Computed values

crystal  symmetry  system  functional  remark  result
gaseous GaPhCl2  -  name: dichloro(phenyl)gallium  binary-encounter-Bethe (BEB) theory on Hartree-Fock orbitals with an ωB97M-V threshold  not checked against measurements  total electron ionization cross section at 70 eV 20.4 Å²; total electron ionization cross section at 100 eV 19.9 Å²; total electron ionization cross section at 200 eV 15.9 Å²; total electron ionization cross section at 500 eV 9.45 Å²; total electron ionization cross section at 1000 eV 5.80 Å²
dried amorphous SiO2, with strained, exposed Si and 1.4 free OH per nm²  -  C atom (bonded to 3 H and Si; C-Si 1.85 Å) of intact adsorbed SiMe3(NHSiMe3), coverage 0.69 per nm²  r2SCAN ΔSCF on r2SCAN+rVV10 geometries  its lab check passed, but had no case like this; one small patch, and a learned potential made the glass; the surface is metastable, as it has a lower form  EB(C 1s) (adsorbate-free surface E_vac = 0, calibrated to one experimental line) 289.87 eV
CF3CHO adsorbed on Rh(111)  -  -  detailed balance with unit sticking on rev-vdW-DF2  this method missed its lab check on binding energies  log10 k_des(200 °C) in s⁻¹ 5.6; log10 k_des(300 °C) in s⁻¹ 7.7; log10 k_des(400 °C) in s⁻¹ 9.2
aqueous conversion of [Ni(C6H5O7)(H2O)3]⁻ (octahedral, triplet, ligand bound by 1 alcohol OH and 2 carboxyl O, protonated at coordinated alcohol O) to [Ni(C6H5O7)(H2O)4]⁻ (octahedral, triplet, ligand bound by 1 alcohol OH and 1 carboxyl O, protonated at coordinated alcohol O)  -  balanced by liquid water; ligand, in any protonation state: citrate  r2SCAN-D4/SMD//B3LYP-D4 with no outer waters  not checked against measurements  standard Gibbs free energy change at 25 °C 29.8 kJ mol⁻¹
the gas-phase ion-pair formation e⁻ + 4-MeOC6H4NH2 → C7H7O⁺ (SMILES COc1cc[c]cc1) + NH2⁻ + e⁻  -  parent molecule: 4-methoxyaniline  ωB97M-V//ωB97X-D3(BJ)  not checked against measurements; a ground state's spin is unsure  thermochemical reaction threshold ΔE(0 K) 11.84 eV
β-Si₃N₄  P6₃/m  (B_Si–C_N) defect complex, +1 charge state, spin-1/2, at the N site with 3 Si neighbors at an average distance of 1.73 Å, near-C1 symmetry  r2SCAN on HSE06 geometries  -  total net spin on boron atoms 0.01 electrons; total net spin on carbon atoms 0.74 electrons; total net spin on nitrogen atoms 0.19 electrons; total net spin on silicon atoms 0.06 electrons
aqueous Si–Si bond cleavage in SiH(SiH₃)(OH)-SiH₃ (a cluster model of silicon) by H2O with the assistance of H₃PO₄  -  with 3 extra explicit water molecules and 1 M etchant, via an associative route  PBE0-D3(BJ)/SMD//B3LYP-D4  this method missed its lab check; the change with temperature is unreliable  log10 of the pseudo-first-order Eyring rate constant per bond in s⁻¹ at 80 °C and 1 mol/L etchant -4.0; log10 of the pseudo-first-order Eyring rate constant per bond in s⁻¹ at 160 °C and 1 mol/L etchant -2.8
Ge  Fd-3m  in shear on (111) along [1-10], other stresses relaxed  DFT (PBEsol)  -  shear stress (true) at 21% applied shear strain 5.49 GPa; shear stress (true) at 22.5% applied shear strain 5.52 GPa; shear stress (true) at 24.5% applied shear strain 5.46 GPa; shear stress (true) at 28% applied shear strain 5.26 GPa
Pd_5 supported on CH₃-passivated Si(111), every top-layer Si atom capped by a single CH₃  -  lowest-lying isomer found, unreacted with the support  r2SCAN+rVV10  this method missed its lab check; may include a change of the surface itself; rests on an intact structure that is metastable against reacting with the surface; this method wrongly makes the bulk metal magnetic  per-atom energy with the bulk metal as zero 1.99 eV
Si on Hf's site in a stack of amorphous HfO2 between TaN(001) electrodes with 4.8 more O per nm²  -  3.0 Å from the electrode's outer plane at interface 1, at a site bonded to 1 N + 6 O, 8.0×10¹³ per cm²  DFT (PBEsol)  one site in one model  number of electrons donated to the metal gate by the defect, Bader partitioning -0.07; net atomic charge of Si from Bader analysis 3.21 e
GaF3(01-12) at its fivefold site  -  reaction Ga(CH3)* + 2 F* → Ga vacancy + GaF2(CH3)(g) at a top Ga atom (originally bonded to 5 F), 2.01 nm² cell  HSE06-D3(BJ)//r2SCAN+rVV10  not checked against measurements; a state may be metastable  E_des of the etch product 3.14 eV
amorphous HfO2 with 6.7 OH per nm²  -  reaction [C5H7O2]* + Hf(NMe2)4 → NMe2* + [C5H7O2]Hf(NMe2)3* (Hf(NMe2)4 = tetrakis(dimethylamido)hafnium) at a full inhibitor layer of acetylacetone (enol) (bound by Hacac + OH* → C5H7O2* + H2O; 3.3 per nm²), 1.19 nm² cell  optB88-vdW//r2SCAN+rVV10  not checked against measurements; a product has no bond to the surface, and might desorb; one patch of a glass that a learned potential made  final-state energy with products adsorbed, relative to reactants at infinite separation -0.85 eV
wurtzite ZnO with Mg on 50% of the cation sites  -  (0001) film at 0% biaxial strain, one quasi-random Zn24Mg24O48 cell, single domain  DFT (LDA)  not checked against measurements  piezoelectric stress constant e33 1.56 C/m²; piezoelectric stress constant e31 -0.68 C/m²; piezoelectric stress constant e15 -0.48 C/m²; effective e31 of a clamped film -1.60 C/m²
gas-phase reaction Ti(C5Me5)(OMe)3 → Ti(OMe)3 + C5Me5  -  -  CCSD(T)//PBE0-D3(BJ)  not checked against measurements  bond strength as the dissociation enthalpy at T = 298 K 313.6 kJ mol⁻¹
isolated Pt⁰–Bi⁰ atom pair  -  head-on impact, CM-frame energies, lowest electronic state obtained  scalar-relativistic ωB97M-V  not checked against measurements; lacks spin-orbit coupling, which matters here  minimum internuclear distance at a collision energy of 1 eV 1.998 Å; minimum internuclear distance at a collision energy of 3 eV 1.923 Å; minimum internuclear distance at a collision energy of 10 eV 1.775 Å; minimum internuclear distance at a collision energy of 30 eV 1.578 Å; minimum internuclear distance at a collision energy of 100 eV 1.317 Å
O-vacancy defect in an a-In-Zn-O film composition of In:Zn = 2:1 (atomic)  -  sample #2 (168 atoms), Fermi level at the CBM, relative to ½O₂  DFT (r2SCAN)  a learned potential made the glass; not checked against measurements  formation energy at the most stable site in charge state +2 1.06 eV